We ran GFN1-xTB (tight binding) on monoclinic W2Mo2S7Se (Pm) (-2% uniaxial strain along [010]) and found that its theoretical energy gap is 1.5 eV.

When HgMnSSe (Cm) (+4.5% biaxial strain in the (001) plane, other dimensions held) is calculated with PBEsol, the magnetization M is 0.0 μ_B/atom.

When orthorhombic SnSiO4 (Cmmm) (+0.5% uniaxial strain along [001]) is calculated with PBE, the softest optical mode frequency at q = 0 (negative if unstable) is 143.7 1/cm and the ε∞ (isotropic average) is 4.171.

When trigonal TaW2MoN4 (P3m1) (+2.4% biaxial strain in the (0001) plane) is calculated with PBEsol, the density of electronic states g(E) within roughly 0.2 eV on either side of the Fermi level is 0.722 states/eV per atom, the energy relative to the unstrained structure is 11.09 meV/atom and the mean biaxial stress (tension positive) is 6.254 GPa.